DFT results

crystal	case	method	remark	result
cyclo[CH(SiI)CHCHCHCH]* ⟶ (Cp)* + SiI* on NiSi(111) with mixed Ni/Si termination	-	rev-vdW-DF2	this method missed its lab check; the barrier may be too low, as DFT didn't follow the whole path	activation energy from the adsorbed reactant 0.59 eV
dissociation step *CNH₂ → *NH₂ + *C on the Si-terminated (110) facet of Mo₃Si	-	optB88-vdW//rev-vdW-DF2	the same calculation in rev-vdW-DF2 missed its lab check	activation energy from the adsorbed reactant 1.23 eV
decomposition of surface-bound CH₃CH(CH₃)OH to surface-bound CH₃CH(CH₂)OH and hydrogen adatom on Co(0001)	-	optB88-vdW//rev-vdW-DF2	the same calculation in rev-vdW-DF2 missed its lab check	activation energy from the adsorbed reactant 0.96 eV; E_TS relative to the gas-phase reactant 0.18 eV
the reaction BH2Cl* → BH2* + Cl* on Mo(321)	-	RPBE//rev-vdW-DF2	-	activation energy from the adsorbed reactant 0.05 eV; E_TS relative to the gas-phase reactant -1.95 eV
SiHCH₃* dissociation into CH₃* + SiH* on the silicon-terminated (210) surface of TiSi (b < c < a setting)	-	RPBE//rev-vdW-DF2	-	activation energy from the adsorbed reactant 1.49 eV
elementary step CHOH* + * → CH* + OH* on Al-terminated Al₃Ta(110)	-	RPBE//rev-vdW-DF2	-	activation energy from the adsorbed reactant 0.04 eV
Al(C₂H₅)Cl* → Al(C₂H₅)* + Cl* on the Al-terminated Al₃Ti(110) surface	-	rev-vdW-DF2	this method missed its lab check; the top lies below the separated reactants or products	activation energy from the adsorbed reactant 0.23 eV
surface reaction CH₂C(CH₂)NCCH₂_ads → CH₂C(CH₂)N_ads + CH₂C_ads at the Al-terminated (001) surface of θ-CuAl₂	-	RPBE//rev-vdW-DF2	the surface itself rearranges	activation energy from the adsorbed reactant 1.13 eV
HCl(ads) → Cl(ads) + H(ads) on δ-Ni₂Si(100) (Ni-terminated, cell axes b < a < c)	-	r²SCAN+rVV10//rev-vdW-DF2	the same calculation in rev-vdW-DF2 missed its lab check; the saddle is mainly another motion than the bond's breaking	activation energy from the adsorbed reactant 0.06 eV; E_TS relative to the gas-phase reactant -0.54 eV
breakdown of CHCC(O)CCHCHC already adsorbed on iridium (111) into CCHCHCC(C)O* and CH*	-	rev-vdW-DF2	this method missed its lab check	activation energy from the adsorbed reactant 1.28 eV
reaction Ru(Me-amd)* → Ru(CH3NC(CH2)NCH3)* + H* on Ru(10-11)	Me-amd: N,N'-dimethylacetamidinate	optB88-vdW//rev-vdW-DF2	the same calculation in rev-vdW-DF2 missed its lab check	activation energy from the adsorbed reactant 0.43 eV
the reaction AlFI3* → AlI3* + F* on Al/Ir-terminated IrAl(110)	-	r²SCAN+rVV10//rev-vdW-DF2	the same calculation in rev-vdW-DF2 missed its lab check; a bond is so stretched that an adsorbate may be little more than its pieces; the barrier may be far too high, as the path may not begin at the reactant's lowest pose; only an estimate, as no saddle converged	activation energy from the adsorbed reactant 1.83 eV
elementary step cyclo[CH(SiH₃)CHCHCHCH]* ⟶ cyclo[CH(SiH₂)CHCHCHCH]* + H* on the Si-terminated (111) facet of TiSi₂ in the C54 structure	-	rev-vdW-DF2	this method missed its lab check	activation energy from the adsorbed reactant 0.11 eV; E_TS relative to the gas-phase reactant -0.54 eV
reaction AlCpI2* → AlI2* + (Cp)* on Al/Co-terminated CoAl(110)	-	r²SCAN+rVV10//rev-vdW-DF2	the same calculation in rev-vdW-DF2 missed its lab check; a bond is so stretched that an adsorbate may be little more than its pieces; close to its periodic image, so may depend on the cell's size; the energy of spin polarization is rev-vdW-DF2's; the barrier may be far too high, as the path may not begin at the reactant's lowest pose; only an estimate, as no saddle converged; the slab's lower magnetic state isn't used	activation energy from the adsorbed reactant 0.89 eV
decomposition of surface-bound WO₂I₂ to surface-bound WOI₂ and oxygen adatom on W(110)	-	r²SCAN+rVV10//rev-vdW-DF2	the same calculation in rev-vdW-DF2 missed its lab check	activation energy from the adsorbed reactant 0.63 eV; E_TS relative to the gas-phase reactant -5.41 eV
decomposition of surface-bound CH₂NCHC(CH₂)O to surface-bound CH₂C(O)CHNCH and hydrogen adatom on Cu(111)	-	RPBE//rev-vdW-DF2	-	activation energy from the adsorbed reactant 1.32 eV